DFT results

* C$_3$H$_3$BrO$_2$ [Cmc2$_1$, No. 36], at 4 GPa: PBEsol+D4 (remark: doubtful) effective mass of electrons 3.85 mₑ
* C$_2$H$_7$N$_3$S$_2$ [P-1, No. 2], at 3 GPa: r2SCAN+D3(BJ) (remark: doubtful: the cell may not be fully relaxed) effective mass of electrons 1.56 mₑ
* SrPbH$_2$O$_2$ClBr [P3m1, No. 156], +1.6% [11-20] uniaxial strain, lateral dimensions fixed: HSE06 effective mass of electrons 0.51 mₑ
* LiH$_4$PCO$_3$ [P2$_1$/c, No. 14], -2.4% [010] uniaxial strain: rVV10 effective mass of electrons 0.58 mₑ
* tin oxide SnO [Cmce, No. 64], at 2 GPa: GLLB-SC effective mass of electrons 0.30 mₑ
* Al$_8$PAs$_3$Sb$_4$ [C2, No. 5], +1.5% [010] uniaxial strain: r2SCAN effective mass of electrons 0.34 mₑ
* Zn$_3$Cd$_3$SSe$_5$ [P3m1, No. 156]: r2SCAN effective mass of electrons 0.12 mₑ
* SrAg$_2$GeS$_4$ [Pmn2$_1$, No. 31], (100) plane strained biaxially by -1.5%: PBEsol effective mass of electrons 0.20 mₑ
* moissanite-6H (SiC), shear strain of +0.75% between the [1-100] and [11-20] directions: HSE06 (remark: doubtful) effective mass of electrons 0.53 mₑ [observed: unstrained SiC (6H, P63mc): electron mass 0.61 m_e]
* Ag$_2$GaAsSe$_4$ [I-4, No. 82]: PBEsol effective mass of electrons 0.37 mₑ
* bismuth chromium chloride BiCrCl$_6$ [C2, No. 5], cell parameters taken from BiCrBr$_6$: LDA effective mass of electrons 2.64 mₑ
* magnesium zinc oxide Mg$_4$Zn$_3$O$_7$ [R-3m, No. 166], at 2 GPa: LAK effective mass of electrons 0.38 mₑ
* AgP$_2$BiSe$_6$, atomically thin sheet: revTPSS effective mass of electrons 0.20 mₑ
* ScBr$_2$I [C2/m, No. 12]: r2SCAN (remark: doubtful) effective mass of electrons 1.47 mₑ
* Ag$_2$CuPO$_4$ [P1, No. 1], +1.6% [001] uniaxial strain: r2SCAN effective mass of electrons 0.93 mₑ
* KBaGeO3F [P-6m2]: PBEsol effective mass of electrons 0.54 mₑ
* Li$_3$PSe$_4$ [Pmn2$_1$, No. 31], (010) plane strained biaxially by -0.8%: r2SCAN+D3(BJ) (remark: doubtful) effective mass of electrons 0.69 mₑ
* wurtzite MgTe [P63mc], -1.5% uniaxial strain along [11-20]: MS0 effective mass of electrons 0.20 mₑ
* Cs$_2$HfI$_3$Cl$_3$ [Fmm2, No. 42]: PBEsol (remark: doubtful) effective mass of electrons 1.18 mₑ
* C$_{18}$H$_{16}$S$_2$ [P2$_1$/c, No. 14]: rVV10 effective mass of electrons 2.55 mₑ
* Ga$_2$AlB$_2$P$_5$ [R3m, No. 160], -1% [0001] uniaxial strain: PBEsol effective mass of electrons 0.43 mₑ
* barium zirconium lead oxide Ba$_2$ZrPbO$_6$ [P4/mmm, No. 123]: PBEsol effective mass of electrons 0.20 mₑ
* K2CaSnO4 [P2/m]: TM effective mass of electrons 0.33 mₑ
* Kr [P6$_3$/mmc, No. 194]: SOGGA effective mass of electrons 0.54 mₑ [observed: Kr (solid, Fm-3m): electron mass 0.5 m_e (from Wannier series of methyl iodide impurity, impurity absorption spectra)]
* C12H12N2Te2 [P-1], +1.5% uniaxial strain along [001]: rVV10 effective mass of electrons 0.92 mₑ
* brownmillerite Sr$_2$In$_2$O$_5$, -1% [010] uniaxial strain: PBEsol effective mass of electrons 0.30 mₑ
* barium nickel fluoride Ba$_2$NiF$_6$ [P-3m1, No. 164]: r2SCAN (remark: doubtful) effective mass of electrons 4.96 mₑ
* C$_{18}$H$_{16}$N$_2$O$_4$ [P-1, No. 2], at 3 GPa: r2SCAN+D3(BJ) (remark: doubtful) effective mass of electrons 2.59 mₑ
* InAl$_4$P$_4$As [I-4, No. 82]: TASK (remark: doubtful) effective mass of electrons 0.33 mₑ
* Cd$_3$ZnSTe$_3$ [R3m, No. 160]: HSE06 effective mass of electrons 0.13 mₑ
* Al$_6$N$_2$P$_3$As [Cm, No. 8]: r2SCAN (remark: doubtful) effective mass of electrons 0.32 mₑ
* sodium iron aluminum hydride NaFeAlH$_6$ [P312, No. 149], (0001) plane strained biaxially by -0.75%: r2SCAN effective mass of electrons 1.08 mₑ